[transition-state theory on ωB97M-V//r2SCAN+rVV10] non-crystalline SiO₂ with 4.1 surface OH groups per square nanometer, reaction [C2H3O2]* + Hf(OtBu)4 → OtBu* + [C2H3O2]Hf(OtBu)3 (Hf(OtBu)4 = tetrakis(tert-butoxo)hafnium) at a full inhibitor layer of acetic acid (bound by AcOH + OH* → C2H3O2* + H2O; 3.4 per nm²), 10 Pa gas pressure, 1.45 nm² cell (remark: not checked against measurements; an unconfirmed saddle; one patch of a glass that a learned potential made; the slab has a lower form; with estimated vibrations): base-10 logarithm of the unimolecular rate constant from the adsorbed state in s⁻¹ at 250 °C = 3.1
[transition-state theory on HSE06-D3(BJ)//r2SCAN+rVV10] non-crystalline Al₂O₃ with 7.2 surface OH groups per square nanometer, reaction MoCl5 → MoCl4* + Cl* at a full inhibitor layer of pyrrole (bound by pyrrole + OH* → C4H4N* + H2O; 2.7 per nm²), 10 Pa gas pressure, 1.11 nm² cell (remark: not checked against measurements; its electronic state is in doubt; one patch of a glass that a learned potential made; the slab has a lower form; with estimated vibrations): base-10 logarithm of the unimolecular rate constant from the adsorbed state in s⁻¹ at 400 °C = 3.2
[transition-state theory on optB88-vdW//r2SCAN+rVV10] amorphous Si3N4 with 4.3 NH2 and 4.3 NH per nm², reaction [C6H5S]* + HfCl4 → Cl* + [C6H5S]HfCl3 at a full inhibitor layer of benzenethiol (bound by PhSH + NH2* → C6H5S* + NH3; 3.4 per nm²), less one molecule per cell,, 1.16 nm² cell, gas at 10 Pa (remark: not checked against measurements; an unconfirmed saddle; its edge-sharing tetrahedra may be unusually reactive; one patch of a glass that a learned potential made; the slab has a lower form; with estimated vibrations): base-10 logarithm of the unimolecular rate constant from the adsorbed state in s⁻¹ at 250 °C = -4.5
[transition-state theory on optB88-vdW//r2SCAN+rVV10] non-crystalline HfO₂ with 6.7 surface OH groups per square nanometer, reaction O-H* + HfI4 → O-HfI3* + HI at a full inhibitor layer of aniline (bound by aniline + OH* → C6H6N* + H2O; 4.2 per nm²), less one molecule per cell,, 10 Pa gas pressure, 1.19 nm² cell (remark: not checked against measurements; one patch of a glass that a learned potential made; with estimated vibrations): base-10 logarithm of the unimolecular rate constant from the adsorbed state in s⁻¹ at 250 °C = 2.7
[transition-state theory on rev-vdW-DF2//r2SCAN+rVV10] bare Ru(0001) slab, reaction triazole → C2H3N3* (with its ring open; triazole = 1,2,4-triazole), 10 Pa gas pressure, 1.01 nm² cell (remark: this method missed its lab check on sticking probabilities; with estimated vibrations): base-10 logarithm of the unimolecular rate constant from the adsorbed state in s⁻¹ at 250 °C = 9.5